compound	space group	system	functional	result	experimental value
Sr16Pd19Zn12B	P-6m2	no spin	r²SCAN	crystallographic density D_x 6.17 g cm⁻³; crystal binding energy relative to isolated atoms 3.28 eV/atom; total DOS at the Fermi energy 0.388 per eV per atom	-
CuIn5S8 thiospinel	-	-	r2SCAN+rVV10	crystallographic density D_x 4.87 g cm⁻³; formation energy with respect to competing phases -15 meV/atom; crystal binding energy relative to isolated atoms 3.75 eV/atom	Cu0.5In2.5S4 (alloy, spinel, Fd-3m): density = 4.85 g/cm³ (X-ray density)
PrThRh2	Amm2	-	r²SCAN	crystallographic density D_x 10.43 g cm⁻³; formation energy with respect to competing phases 9 meV/atom; total DOS at the Fermi energy 0.61 per eV per atom	-
Bi5Os2O12	C2/m	-	r2SCAN+rVV10	crystallographic density D_x 9.79 g cm⁻³; formation energy with respect to competing phases 59 meV/atom; crystal binding energy relative to isolated atoms 4.63 eV/atom	-
BaCu3Ga2	Cmcm	-	r²SCAN	crystallographic density D_x 7.03 g cm⁻³; formation energy with respect to competing phases 42 meV/atom; crystal binding energy relative to isolated atoms 3.48 eV/atom; total DOS at the Fermi energy 0.44 per eV per atom	-
FeIn31Sn16Se16	P2	-	r2SCAN+rVV10	crystallographic density D_x 5.45 g cm⁻³; formation energy with respect to competing phases 79 meV/atom; crystal binding energy relative to isolated atoms 3.16 eV/atom; total DOS at the Fermi energy 0.01 per eV per atom	-
Li12Fe4NbO3(HPO4)3(PO4)4(OH)	P1	-	r2SCAN+U	crystallographic density D_x 3.21 g cm⁻³; formation energy with respect to competing phases 61 meV/atom	-
SrGaP	Cmcm	-	HSE	crystallographic density D_x 4.22 g cm⁻³; formation energy with respect to competing phases 58 meV/atom	-